formula & case & functional & remark & Pt 4f7/2 core-level binding energy relative to EF (calibrated against one experimental peak) [eV] & Pt 4f7/2 core-level shift with respect to the substrate line [eV] & Pt 4f7/2 BE shift from the substrate line (initial-state part only) [eV] & final-state contribution to the Pt 4f7/2 core-level shift relative to the substrate peak [eV] \\
\hline
adsorbate-free Pt (111) facet & surface Pt atom (bonded to H and 9 Pt, and to Ge of the adsorbate; 0.1 Å above the adsorbate-free surface's top heavy atom; one of 3 alike) beside reacted GeH4 (split into GeH (on Pt) and 3 × H (on Pt)), surface concentration Γ = 0.94 nm⁻² & r²SCAN ΔSCF on r²SCAN+rVV10 geometries & its lab check passed, but had no case like this; other products may be lower & 71.57 & 0.51 & 0.08 & 0.43 \\